Simulation summary

Within r2SCAN on HSE06 geometries, a C-for-O substitution in bixbyite In2O3 (charge +3, spin 1/2, about C1 symmetry, nucleus: In with 5 O at 2.09 to 2.18 Å, 4.19 Å from the atom with the most spin) (remark: this charge is never the stable one) is found to have a quadrupole coupling eQVzz/h of ¹¹⁵In of 306 MHz and a net spin on the atom (in its Voronoi cell) of 0.015 electrons.
The In–Nb complex (In_Hf–Nb_Hf) in monoclinic HfO2 (space group P21/c) (charge -1, spin 1/2, about C1 symmetry, nucleus: In with 7 O at 2.12 to 2.39 Å, part of the defect, 3.84 Å from the atom with the most spin) was studied in HSE, where its quadrupole coupling eQVzz/h of ¹¹⁵In equals -71.0 MHz, its field-gradient asymmetry η equals 0.77, its net spin on the atom (in its Voronoi cell) equals 0.004 electrons, its net s spin on the atom (in its PAW sphere) equals 0.003 electrons and its net p spin on the atom (in its PAW sphere) equals 0.001 electrons.
Within DD-PBE0 on HSE06 geometries, the W–vacancy complex (W_In–Va_Ga) in indium gallium zinc oxide InGaZnO4 (space group P2/m) (Ga and Zn ordered in rows, charge -1, spin 1/2, on the In site with 6 O at a mean 2.19 Å, about C1 symmetry, nucleus: In with 6 O at 2.12 to 2.26 Å, 3.34 Å from the atom with the most spin) (remark: sensitive to the k-mesh) is found to have a quadrupole coupling eQVzz/h of ¹¹⁵In of 216 MHz and a net spin on the atom (in its Voronoi cell) of 0.013 electrons.